transition-state theory on r2SCAN+rVV10 run on bare Ge(100), with buckled dimers (p(2×2)), reaction PH2(tBu) → PH(tBu)* + H* (PH2(tBu) = (tert-butyl)phosphine), 1.28 nm² cell, gas at 10 Pa (remark: this method missed its lab check on sticking probabilities; a lower path may exist) finished: activation energy for reaction out of the adsorbed state from the Arrhenius equation at 250 °C = 0.79 eV, lg(A/s⁻¹) for the forward reaction of the adsorbed reactant, T = 250 °C = 12.7, lg(k/s⁻¹) for the reaction starting from the adsorbed state, 250 °C = 5.0, log10 of the backward rate constant (s⁻¹) at 250 °C = 2.6, log10 of the forward turnover frequency in s⁻¹ at 250 °C, neglecting the reverse reaction = 4.3
transition-state theory on ωB97M-V//r2SCAN+rVV10 run on NH2/NH-terminated amorphous Si3N4 (4.3 NH2/nm², 4.3 NH/nm²), reaction N-H* + Hf(NMe2)4 → N-Hf(NMe2)3* + HNMe2 (Hf(NMe2)4 = tetrakis(dimethylamido)hafnium) at a full inhibitor layer of (3-aminopropyl)triethoxysilane (bound by APTES → SiC9H22NO3* + H*; 1.7 per nm²), less one molecule per cell,, surface cell area 1.16 nm², p = 10 Pa (remark: not checked against measurements; its edge-sharing tetrahedra may be unusually reactive; one patch of a glass that a learned potential made; the slab has a lower form; with estimated vibrations) finished: activation energy for reaction out of the adsorbed state from the Arrhenius equation at 250 °C = 0.43 eV, lg(k/s⁻¹) for the reaction starting from the adsorbed state, 250 °C = 8.9, log10 of the backward rate constant (s⁻¹) at 250 °C = 9.9, log10 of the reactive uptake coefficient at 250 °C = -4.1
transition-state theory on rev-vdW-DF2//r2SCAN+rVV10 run on bare (100) face of TiN, reaction Si2Cl6 → SiCl3* + SiCl3*, surface cell area 1.16 nm², p = 10 Pa (remark: this method missed its lab check on sticking probabilities; the adsorbed molecule has a nearly broken bond) finished: activation energy for reaction out of the adsorbed state from the Arrhenius equation at 250 °C = 0.54 eV
transition-state theory on optB88-vdW//r2SCAN+rVV10 run on amorphous HfO2 with 6.7 OH per nm², carrying the product of O-H* + MoOF4 → O-MoOF3* + HF, reaction MoOF3* + H2 → MoHOF2* + HF, 1.19 nm² cell, gas at 10 Pa (remark: not checked against measurements; an unconfirmed saddle; one patch of a glass that a learned potential made; the precursor's own reaction is doubtful; with estimated vibrations) finished: activation energy for reaction out of the adsorbed state from the Arrhenius equation at 250 °C = 1.10 eV, lg(k/s⁻¹) for the reaction starting from the adsorbed state, 250 °C = 1.4, log10 of the reactive uptake coefficient at 250 °C = -14.3
transition-state theory on optB88-vdW//r2SCAN+rVV10 run on bare Cu(111), reaction HfCp(NMe2)3 → C11H22HfN3* + H* (by C-H scission; HfCp(NMe2)3 = (cyclopentadienyl)tris(dimethylamido)hafnium) at a full inhibitor layer of (dimethylamino)dimethyl(octyl)silane (bound by SiMe2(nOct)(NMe2) → SiC12H28N* + ½ H2; 1.3 per nm²), less one molecule per cell,, 1.48 nm² cell, gas at 10 Pa (remark: not checked against measurements; with estimated vibrations) finished: activation energy for reaction out of the adsorbed state from the Arrhenius equation at 250 °C = 0.57 eV, lg(k/s⁻¹) for the reaction starting from the adsorbed state, 250 °C = 7.3, log10 of the backward rate constant (s⁻¹) at 250 °C = 10.3, log10 of the reactive uptake coefficient at 250 °C = 0.0
transition-state theory on HSE06-D3(BJ)//r2SCAN+rVV10 run on amorphous WO3 with 4.1 OH per nm² (a model of tungsten's native oxide), carrying the product of O-H* + Ru(dmbd)(CO)3 → O-Ru(CO)3(dmbd·H)*, reaction Ru(CO)3(dmbd·H)* + H2 → RuH(CO)3* + dmbd·H2, surface cell area 1.46 nm², p = 10 Pa (remark: not checked against measurements; a higher saddle may lie on the way; one patch of a glass that a learned potential made) finished: activation energy for reaction out of the adsorbed state from the Arrhenius equation at 250 °C = 0.93 eV, lg(k/s⁻¹) for the reaction starting from the adsorbed state, 250 °C = 3.1, log10 of the backward rate constant (s⁻¹) at 250 °C = 6.3, log10 of the reactive uptake coefficient at 250 °C = -9.4
transition-state theory on r2SCAN+rVV10 run on disordered RuO2 layer on Ru(0001), with 3.8 OH per nm² (a model of ruthenium's native oxide), reaction Ru(EtCp)2 → C14H17Ru* + H* (by C-H scission; Ru(EtCp)2 = bis(ethylcyclopentadienyl)ruthenium), 1.57 nm² cell, gas at 10 Pa (remark: this method missed its lab check on sticking probabilities; an approximate top, which may be no true saddle; one patch of a glass that a learned potential made) finished: activation energy for reaction out of the adsorbed state from the Arrhenius equation at 250 °C = 0.74 eV, lg(A/s⁻¹) for the forward reaction of the adsorbed reactant, T = 250 °C = 12.7, lg(k/s⁻¹) for the reaction starting from the adsorbed state, 250 °C = 5.5, log10 of the backward rate constant (s⁻¹) at 250 °C = 0.3, log10 of the forward turnover frequency in s⁻¹ at 250 °C, neglecting the reverse reaction = 3.5
transition-state theory on HSE06-D3(BJ)//r2SCAN+rVV10 run on ZnO(0001) (wurtzite, hydroxylated, bridging OH 5.6/nm²), reaction Ru(EtCp)2 → Ru(EtCp)* + EtCp* (Ru(EtCp)2 = bis(ethylcyclopentadienyl)ruthenium), surface cell area 1.08 nm², p = 10 Pa (remark: r2SCAN+rVV10 missed its lab check on sticking probabilities; crowded by its periodic images; the polar slab has an unscreened field; the saddle covers only part of the step) finished: activation energy for reaction out of the adsorbed state from the Arrhenius equation at 250 °C = 1.65 eV, lg(k/s⁻¹) for the reaction starting from the adsorbed state, 250 °C = -2.9, log10 of the backward rate constant (s⁻¹) at 250 °C = 0.1, log10 of the forward turnover frequency in s⁻¹ at 250 °C, neglecting the reverse reaction = -6.2